Simulation summary

formula	symmetry	case	functional	remark	result
NbMo2Se6	Cm	freestanding sheet, 1-layer-thick film	HSE06+D3(BJ)	doubtful: it includes the strain energy of another functional's geometry	formation enthalpy -0.63 eV per atom
Y7AuO12	P1	small pair separation	GAM	doubtful: it includes the strain energy of another functional's geometry	pair interaction energy E_int (negative values indicate attraction) -1.269 eV
Ir4Al3Sn3	P2/m	-	HSE06	-	formation enthalpy -0.59 eV per atom
CrMo2CN2	P-6m2	S substituting for N, 1 in 8	optB88-vdW	doubtful	density of states within about 0.4 eV of the Fermi energy 0.527 states/eV per atom; spin polarisation near the Fermi level 4.91 %; cell spin magnetic moment 0.993 μB; max. atomic spin moment ms 2.243 μB
MgInBi	F-43m	neutral In antisite on the Mg site (In_Mg), relative to the pure elements, supercell of 24 atoms	HSE06	doubtful: it includes the strain energy of another functional's geometry	formation energy 0.78 eV
BaCaZnS3	Cmcm	Hg dopant on a Zn site (Hg_Zn), 1/6 substitution	AM05	doubtful: it includes the strain energy of another functional's geometry	energy of substitution 0.93 eV
InCu3O2	Ibam	-	AM05+U	-	density of states within about 0.4 eV of the Fermi energy 0.098 states/eV per atom
MgMn2F6(0001) surface	R-3	10.1 Å thick layer	r²SCAN+rVV10	-	E_vac − E_CBM 3.14 eV
Ru3Sn7	Im-3m	Ag dopant on a Sn site (Ag_Sn) (7-fold site), 1/28 substitution	mBEEF	doubtful: it includes the strain energy of another functional's geometry	energy of substitution 1.72 eV
ordered Cd0.75Hg0.25S	P-43m	-	DD-r²SCANH	-	computed max. energy gap near EF 1.709 eV; computed energy separation between the highest filled and lowest empty states 1.709 eV
Co5Ga4Ge(110) surface	P4/mmm	8.0 Å thick layer	HSE06	doubtful	electron work function 4.21 eV
PtPdSi	P4/nmm	-	rev-vdW-DF2	-	density of states within about 0.4 eV of the Fermi energy 0.222 states/eV per atom